First-principles data

According to PET-OMat-S (machine-learned potential), ordered In$_{0.8}$Ga$_{0.2}$P [I$\bar{4}$, No. 82] (remark: without LO-TO splitting) has a highest-frequency Γ mode without LO–TO splitting of 338 1/cm.
At the DFT-PBEsol level, Pt2NiCu3 [C2/m] (remark: without LO-TO splitting) shows a highest-frequency Γ mode without LO–TO splitting of 261 1/cm.
At the SevenNet-l3i5 (machine-learned potential) level, Cu₂ScLaO₄ [P-3m1, trigonal] (remark: without LO-TO splitting) shows a highest-frequency Γ mode without LO–TO splitting of 728 1/cm.
According to CHGNet 0.3.0+D3(BJ) (machine-learned potential), C$_{10}$H$_{24}$Cu$_{2}$N$_{4}$O$_{8}$ [P$\bar{1}$, No. 2] (remark: not the ground state; without LO-TO splitting) has a highest-frequency Γ mode without LO–TO splitting of 3021 1/cm.
According to MACE-MPA-0 (machine-learned potential), K4CdZnSn2 [C2/m] (remark: without LO-TO splitting) has a highest-frequency Γ mode without LO–TO splitting of 196 1/cm.
At the DFT (r2SCAN) level, Cd$_{2}$ZnSe$_{2}$Te [I$\bar{4}$m2, No. 119] (remark: without LO-TO splitting) shows a highest-frequency Γ mode without LO–TO splitting of 190 1/cm.
According to SevenNet-0 (machine-learned potential), CoPtAg2Al4 [P4mm] (remark: without LO-TO splitting) has a highest-frequency Γ mode without LO–TO splitting of 358 1/cm.
At the GAM level, Cs$_{2}$SiH$_{6}$ [Fm$\bar{3}$m, No. 225] (remark: without LO-TO splitting) shows a highest-frequency Γ mode without LO–TO splitting of 1746 1/cm.